Simulation summary

When Ca$_{2}$FeF$_{6}$ (space group Immm) is calculated with r2SCAN, the formation energy from the elements is -3.57 eV atom⁻¹.
We ran r2SCAN on CePt$_{2}$Sn$_{2}$ (space group P4/nmm) and found that its formation energy from the elements is -0.91 eV atom⁻¹.